Relaxed structures from a DFT study of the reaction PH3(g) → PH2* + H* (dissociative adsorption; PH2 goes to the Ga atom and H to the As atom) at two bonded surface atoms (bare Ga and bare As) on clean GaAs(110), strained by +3.0% in its plane

They can include metastable forms and reference structures, such as a clean host or a free molecule. Learned potentials proposed many of the starting structures, and made any amorphous part.

A slab (As30Ga30H15P), relaxed in r2SCAN+rVV10 with the first 24 atoms held:
76
Lattice="12.34 0 0 0 11.6343 0 0 0 25" pbc="T T F"
H 0 0.541 6.032
H 4.113 0.541 6.032
H 8.227 0.541 6.032
H 2.057 3.846 6
H 6.17 3.846 6
H 10.283 3.846 6
H 0 6.358 6.032
H 4.113 6.358 6.032
H 8.227 6.358 6.032
H 2.057 9.663 6
H 6.17 9.663 6
H 10.283 9.663 6
As 0 1.454 7.26
As 4.113 1.454 7.26
As 8.227 1.454 7.26
Ga 2.057 2.909 7.26
Ga 6.17 2.909 7.26
Ga 10.283 2.909 7.26
As 0 7.271 7.26
As 4.113 7.271 7.26
As 8.227 7.271 7.26
Ga 2.057 8.726 7.26
Ga 6.17 8.726 7.26
Ga 10.283 8.726 7.26
As 2.057 4.309 9.25
As 6.171 4.305 9.247
Ga -0.001 5.729 9.194
Ga 4.118 5.73 9.194
Ga 8.223 5.73 9.193
As 2.056 10.125 9.249
As 6.17 10.129 9.249
As 10.284 10.125 9.25
Ga 0.001 11.55 9.197
Ga 4.112 11.552 9.2
Ga 8.228 11.552 9.198
As 10.282 4.309 9.252
As 0 1.382 11.183
As 4.113 1.386 11.186
As 8.226 1.386 11.183
Ga 2.058 2.816 11.193
Ga 6.169 2.817 11.188
Ga 10.283 2.817 11.193
As 0 7.195 11.181
As 4.115 7.201 11.179
As 8.225 7.201 11.18
Ga 2.056 8.63 11.187
Ga 6.17 8.64 11.191
Ga 10.285 8.629 11.187
As 6.172 4.307 13.145
As 2.062 4.327 13.171
As 10.279 4.328 13.173
Ga 0.001 5.742 13.206
Ga 4.131 5.74 13.196
Ga 8.211 5.741 13.196
As 10.279 10.148 13.154
As 2.061 10.15 13.155
As 6.17 10.169 13.161
Ga 0.001 11.56 13.206
Ga 4.11 11.588 13.223
Ga 8.233 11.585 13.218
Ga 2.044 8.246 14.647
Ga 10.292 8.242 14.646
Ga 6.167 8.261 14.644
Ga 2.056 2.41 14.662
Ga 10.282 2.409 14.662
Ga 6.172 2.551 14.854
As -0.001 1.241 15.299
As 4.103 1.245 15.311
As 8.237 1.239 15.307
As -0.001 7.062 15.303
As 4.114 7.082 15.281
As 8.222 7.08 15.283
P 6.207 3.896 16.941
H 5.203 4.864 17.149
H 7.351 4.673 17.206
H 6.108 3.158 18.139
